First-principles data

With r²SCAN, we obtain for the (001) surface of Ba3Sb2 [Fddd] a surface energy of 0.3 J/m².

With r²SCAN, we obtain for the (201) face of Ag10In6P7 [P-4m2, no. 115] a surface energy of 0.8 J/m².

Calculations on the (100) surface of defect chalcopyrite HgGa2S4 [I-4] with r²SCAN+rVV10 yield a surface energy of 0.6 J/m².

With r²SCAN+rVV10, we obtain for the (001) surface of RbPrZnS3 [Pnma] a surface energy of 0.5 J/m².

With r²SCAN, we obtain for the (001) face of HoGaO3 [Pnma, no. 62] a surface energy of 1.6 J/m².

Calculations on the (100) face of Ti4Nb3Al [Im-3m, no. 229] with r²SCAN yield a surface energy of 2.1 J/m².

Calculations on the (111) face of Na2InAlSn4 [P2_1, no. 4] with r²SCAN+rVV10 yield a surface energy of 0.7 J/m².

With r²SCAN+rVV10, we obtain for the (001) face of Ag2HgGeSe3S [Cm, no. 8] a surface energy of 0.4 J/m².

With r²SCAN+rVV10, we obtain for the (10-14) face of CsRbCd2Br6 [R32, no. 155] a surface energy of 0.3 J/m².

Calculations on the (2-1-13) surface of Zr7NbW [R3] with r²SCAN yield a surface energy of 1.8 J/m².

Calculations on the (01-14) face of InAl2BiSb2 [P3m1, no. 156] with r²SCAN+rVV10 yield a surface energy of 0.6 J/m².

With r²SCAN, we obtain for the (101) face of Nb2FeOsSb2 [P-4m2, no. 115] (NM calculation) (remark: may be polar) a surface energy of 2.0 J/m².

With r²SCAN, we obtain for the (-144) face of Ag2Hg3Ga2S2Cl6 [P-1, no. 2] a surface energy of 0.1 J/m².

With r²SCAN, we obtain for the (111) surface of Ca3ReN3 [Cmcm] a surface energy of 1.2 J/m².

Calculations on the (20-21) face of BaIn2As2 [P6_3/mmc, no. 194] with r²SCAN+rVV10 yield a surface energy of 0.8 J/m².

With r²SCAN+rVV10, we obtain for the (331) face of CsK2P [Fm-3m, no. 225] (remark: perhaps lowered by a distortion) a surface energy of 0.3 J/m².